DFT results

According to r²SCAN+rVV10, a (33-1) slab of Hg3Se2Te (space group Cc) has a surface formation energy of 0.29 J m⁻².
At the r2SCAN level, a (102) slab of Al15O48SiY16 (space group P-1) shows a surface formation energy of 1.50 J m⁻².
According to r2SCAN, the (100) surface of CaLa8Ir4 (space group C2/m) has a surface formation energy of 0.62 J m⁻².
According to r²SCAN+rVV10, a (112) slab of Ge2Se6Si (space group I-42d) (remark: may be polar) has a surface formation energy of 0.62 J m⁻².
According to r2SCAN, a (210) slab of GaNb3O9 (space group Pmc21) has a surface formation energy of 0.82 J m⁻².
At the r2SCAN level, the (100) surface of CaPd3As2 (space group C2/m) shows a surface formation energy of 0.98 J m⁻².
According to r2SCAN, the (001) surface of BeGeP2 (space group I-42d) has a surface formation energy of 1.25 J m⁻².
According to r2SCAN, a (001) slab of Ag9SrZn2 (space group I41/amd) has a surface formation energy of 0.92 J m⁻².